Q: What does revPBE give for orthorhombic GePd$_3$Pt$_3$Si$_2$ [Amm2, #38] (-1.2% biaxial strain in the (001) plane)?
A: The density of states within about 0.2 eV of the Fermi level is 0.199 states/eV per atom.

Task: estimate the PBE result for monoclinic Al$_2$AsGaP$_2$ [Cm, #8] (+2% biaxial strain in the (001) plane).
Answer: lattice constant a 20.87 Å, lattice constant b 4.017 Å, lattice constant c 6.419 Å, density 3.216 g/cm³, mean distance to the nearest neighbour 2.420 Å and shortest distance from Ga to its first shell of neighbours 2.399 Å

Q: What does SCAN give for trigonal S$_2$SeTeZn$_4$ [P3m1, #156]?
A: The computed band gap is 0.69 eV.

Task: estimate the LDA result for cubic antiperovskite BiCa$_3$N.
Answer: shear modulus (Hill average) 54.66 GPa, Young's modulus (Hill average) 128.2 GPa, elastic constant C11 139.8 GPa, elastic constant C12 28.05 GPa and elastic constant C44 53.88 GPa

Task: estimate the PW91 result for HfNbSi4 [Amm2].
Answer: density of states within about 0.2 eV of the Fermi level 0.445 states/eV per atom

Q: What does LDA give for cubic LAO [Pm-3m, #221] (remark: doubtful: it includes the strain energy of another functional's geometry)?
A: The energy relative to the I4/mcm structure is 2.97 meV/atom.

Task: estimate the LDA result for a 2D sheet of ordered MoTe$_{1.5}$S$_{0.5}$ (+1.2% biaxial strain in its plane) (remark: without LO-TO splitting).
Answer: highest zone-center phonon frequency 380 cm-1

Q: What does HSE06@PBE give for Sr2ZrSnO6 [P4mm]?
A: The computed smallest direct gap is 4.768 eV.

Task: estimate the r2SCAN result for cubic ordered NaBr$_{0.75}$Cl$_{0.25}$ [Pm-3m, #221] (+2% biaxial strain in the (001) plane).
Answer: computed band gap 5.11 eV

Q: What does PBEsol give for orthorhombic AlInN$_6$Sc$_3$Y [Pmm2, #25]?
A: The formation energy is -1.42 eV/atom.

Q: What does r2SCAN give for tetragonal Al$_2$IrRh [P4/mmm, #123] (on the lattice of RhCoAl2) (remark: without LO-TO splitting)?
A: The highest zone-center phonon frequency is 488 cm-1.

Task: estimate the RPBE result for tetragonal Cu$_3$IrNb$_4$ [P4/mmm, #123] (remark: without LO-TO splitting).
Answer: highest zone-center phonon frequency 258 cm-1